First-principles data

Compound, Symmetry, System, Functional, Remark, Result
Zn4SeTe2S, Cm, +1.6% uniaxial strain along [001], MACE-MPA-0 (machine-learned potential), -, E_strain 1.208 meV/atom; tension-positive uniaxial stress 0.962 GPa
Ti2CaBaO6, Pmm2, +1.2% biaxial strain in the (100) plane, rigid-ion Morse (force field), doubtful, E_strain 2.642 meV/atom; mean in-plane normal stress in the tension-positive convention 2.857 GPa
Cd2Cu2Cs2Se3S, Cm, +2.25% uniaxial strain along [100], DFT (PBEsol), -, E_strain 0.960 meV/atom; tension-positive uniaxial stress 0.490 GPa
Bi3Hg4K, P4/mmm, -3% biaxial strain in the (001) plane, DFT (r2SCAN), -, E_strain 7.963 meV/atom; mean in-plane normal stress in the tension-positive convention -1.137 GPa
MnCo7, Fm-3m, +2% biaxial strain in the (001) plane, MEAM (force field), -, E_strain 6.532 meV/atom; mean in-plane normal stress in the tension-positive convention 4.540 GPa
InRh6Ir, P4/mmm, "+3% uniaxial strain along [001], other dimensions held", PET-OMAD-S (machine-learned potential), -, E_strain 13.40 meV/atom; tension-positive uniaxial stress 9.851 GPa
Co5Al, P-62m, "+2% biaxial strain in the (0001) plane, other dimensions held", EAM (force field), -, E_strain 10.62 meV/atom; mean in-plane normal stress in the tension-positive convention 7.410 GPa
rhombohedral Bi2Se3, R-3m, +1.5% uniaxial strain along [1-100], rev-vdW-DF2, -, E_strain 1.171 meV/atom; tension-positive uniaxial stress 0.886 GPa
GaNaTe2, P-4m2, -1% biaxial strain in the (001) plane, vdW-DF-C09, -, E_strain 1.229 meV/atom; mean in-plane normal stress in the tension-positive convention -0.544 GPa
Co6Nb6Ta, R-3m, -0.75% biaxial strain in the (10-10) plane, SevenNet-l3i5 (machine-learned potential), -, E_strain 1.312 meV/atom; mean in-plane normal stress in the tension-positive convention -1.949 GPa
CaGe4O9, C2, "+1% biaxial strain in the (010) plane, other dimensions held", rigid-ion Morse (force field), -, E_strain 2.367 meV/atom; mean in-plane normal stress in the tension-positive convention 2.896 GPa
beta-HgS, F-43m, -3.6% uniaxial strain along [111], rSCAN, -, E_strain 6.322 meV/atom; tension-positive uniaxial stress -2.032 GPa
Cu3AsS4, I-42m, -1.2% biaxial strain in the (100) plane, DFT (r2SCAN), -, E_strain 1.732 meV/atom; mean in-plane normal stress in the tension-positive convention -1.211 GPa
GaAgTi, P63/mmc, +0.5% biaxial strain in the (0001) plane, DFT (r2SCAN), doubtful, E_strain 0.657 meV/atom
BaTa4C6, P4/mmm, "+2% uniaxial strain along [110], other dimensions held", CHGNet 0.3.0 (machine-learned potential), -, E_strain 5.641 meV/atom; tension-positive uniaxial stress 5.728 GPa
AlAu2Zr, P63/mmc, -2.4% biaxial strain in the (0001) plane, EAM (force field), -, E_strain 9.154 meV/atom; mean in-plane normal stress in the tension-positive convention -3.048 GPa
Ag3PS4, Pmn21, +4.5% shear strain between [001] and [010], PET-OMAD-S (machine-learned potential), -, E_strain 1.628 meV/atom; shearing stress 0.540 GPa
InZn2Pd3, P4/mmm, -2.4% uniaxial strain along [100], PET-MAD-S 1.6 (machine-learned potential), -, E_strain 1.419 meV/atom; tension-positive uniaxial stress -1.357 GPa
Ga3Al3AgSr, P4mm, -0.5% biaxial strain in the (100) plane, DFT (PBEsol), -, E_strain 0.336 meV/atom; mean in-plane normal stress in the tension-positive convention -0.611 GPa
Mg2V2O7, P-1, -0.5% uniaxial strain along [010], DFT (r2SCAN), -, E_strain 0.104 meV/atom; tension-positive uniaxial stress -0.533 GPa
Al3BNP3, Cm, -1% biaxial strain in the (010) plane, PET-MAD-S 1.6 (machine-learned potential), -, E_strain 2.339 meV/atom; mean in-plane normal stress in the tension-positive convention -2.450 GPa
Pb3O4, Pbam, "+1% biaxial strain in the (001) plane, other dimensions held", MACE-MPA-0+D3(BJ) (machine-learned potential), -, E_strain 1.004 meV/atom; mean in-plane normal stress in the tension-positive convention 0.901 GPa
Mo3W2Nb4, P-3m1, +0.5% biaxial strain in the (0001) plane, DFT (r2SCAN), -, E_strain 0.827 meV/atom; mean in-plane normal stress in the tension-positive convention 1.527 GPa
InRu2Ta, Fm-3m, +2.25% shear strain between [110] and [001], DFT (LDA), -, E_strain 3.031 meV/atom; shearing stress 2.847 GPa